DFT results

## K2AgBr5 (I4mm)
MS1 results
hole effective mass m_h* harmonically averaged over directions: 0.386 mₑ

## AuPO4 (C2/c)
DFT-PBEsol results
remark: doubtful
hole effective mass m_h* harmonically averaged over directions: 2.187 mₑ

## MgBi2F12 (P-1)
r2SCAN+D4 results
remark: doubtful
hole effective mass m_h* harmonically averaged over directions: 6.089 mₑ

## Cu2CdSiS3Se (Cm)
r2SCAN-L results
hole effective mass m_h* harmonically averaged over directions: 0.569 mₑ

## Sc2Ga3AlN6 (C2/m)
mBEEF results
remark: doubtful
hole effective mass m_h* harmonically averaged over directions: 1.050 mₑ

## HfZr2S2Se4 (Cm)
HSE12s results
hole effective mass m_h* harmonically averaged over directions: 0.313 mₑ

## PtS2 (R-3m)
r2SCAN+D3(BJ) results
hole effective mass m_h* harmonically averaged over directions: 0.931 mₑ

## Li2AgAsS4 (I-42m)
r2SCAN+rVV10 results
hole effective mass m_h* harmonically averaged over directions: 1.238 mₑ

## Cd2I3Br (Pm)
r2SCAN+D3(BJ) results
hole effective mass m_h* harmonically averaged over directions: 0.831 mₑ
formation energy referenced to the R-3m phases of CdBr2 and CdI2: 7.957 meV/atom

## Zr2NbVO8F2 (Cm)
LDA+U results
remark: doubtful
hole effective mass m_h* harmonically averaged over directions: 6.155 mₑ

## YGaN2 (P3m1)
DFT (r2SCAN) results
remark: doubtful
hole effective mass m_h* harmonically averaged over directions: 1.649 mₑ

## ThNAt (P4/nmm)
MS0 results
hole effective mass m_h* harmonically averaged over directions: 0.427 mₑ

## BaCa3Se4 (P4/mmm)
EV93 results
hole effective mass m_h* harmonically averaged over directions: 0.487 mₑ

## Al2Se3 (Cmc21)
optB88-vdW results
hole effective mass m_h* harmonically averaged over directions: 0.609 mₑ

## LaTeO4F (C2/m)
r2SCAN+D3(BJ)-ATM results
remark: doubtful
hole effective mass m_h* harmonically averaged over directions: 5.436 mₑ

## HfTi2SiO8 (Cmm2)
r2SCAN+D3(BJ) results
hole effective mass m_h* harmonically averaged over directions: 2.158 mₑ

## CaMg2CdTe2Se2 (I4/mmm)
DFT (LDA) results
hole effective mass m_h* harmonically averaged over directions: 0.647 mₑ
Hill-averaged shear modulus G_H: 33.03 GPa
Hill-averaged Young's modulus: 83.54 GPa
stiffness matrix element C11: 114.0 GPa
stiffness matrix element C12: 30.86 GPa
stiffness matrix element C13: 31.90 GPa

## SnGe4Si (I-4m2)
LAK results
hole effective mass m_h* harmonically averaged over directions: 0.088 mₑ

## SnPbGe10S2Se10 (Cm)
SCAN+rVV10 results
remark: doubtful: the gap is so narrow that the bands may be inverted
hole effective mass m_h* harmonically averaged over directions: 0.188 mₑ

## ZnCd5Se3TeS2 (Pm)
DFT-PBEsol results
hole effective mass m_h* harmonically averaged over directions: 0.179 mₑ
Hill-averaged shear modulus G_H: 17.02 GPa
Hill-averaged Young's modulus: 46.21 GPa
ω_max(Γ) of the simulation cell: 285.1 cm^-1
formation energy referenced to the Pm phases of ZnCd5Se3Te3 and ZnCd5Se3S3: 10.73 meV/atom
Poisson's ratio ν_H in the Hill approximation: 0.358

## Rb5H3Cl2 (C2/m)
vdW-DF-cx results
remark: doubtful
hole effective mass m_h* harmonically averaged over directions: 3.175 mₑ

## Ga3AlSe2S2 (Cm)
rev-vdW-DF2 results
hole effective mass m_h* harmonically averaged over directions: 0.366 mₑ

## Cs5AuBr4 (I4/mmm)
DFT (r2SCAN) results
hole effective mass m_h* harmonically averaged over directions: 1.006 mₑ

## ZrO2 (Pbcn)
DFT (r2SCAN) results
hole effective mass m_h* harmonically averaged over directions: 2.100 mₑ
Hill-averaged shear modulus G_H: 63.15 GPa
Hill-averaged Young's modulus: 165.1 GPa
Poisson's ratio ν_H in the Hill approximation: 0.308
longitudinal sound speed in the polycrystalline material: 6.439 km/s
transverse elastic wave velocity in the polycrystal: 3.394 km/s
expt.: ZrO2 (phase not stated): shear modulus = 95 GPa (ceramic, 298 K, dense, CaO-stabilised), Young's modulus = 200 GPa (ceramic, in tension), Poisson's ratio = 0.3 (engineering ceramic), longitudinal speed of sound = 7020 m/s (ceramic, sample density 5.70 g/cm3), transverse speed of sound = 3660 m/s (ceramic, sample density 5.70 g/cm3)